Within DFT-r2SCAN, an O atom (bonded to 4 In; 3.94 Å from the defect) at interstitial H (charge -1; as H on metal; nearest metals In at 1.9 Å, In at 2.3 Å, In at 2.9 Å, Ga at 3.1 Å and Ga at 3.4 Å) in amorphous oxide with a metal composition of In:Ga:Zn = 10:1:1 (remark: not checked against measurements; a learned potential made the glass; usually not the lowest form at this charge; without the cell's charged background, about 0.2 eV higher per unit of positive charge; with the core hole its sign may differ) is found to have an O 1s XPS binding energy shift (initial-state approximation) referenced to the mean of all O sites in the defect-free film of -0.02 eV and an O 1s binding energy shift without final-state effects, relative to the same atom in the absence of the defect of -0.03 eV.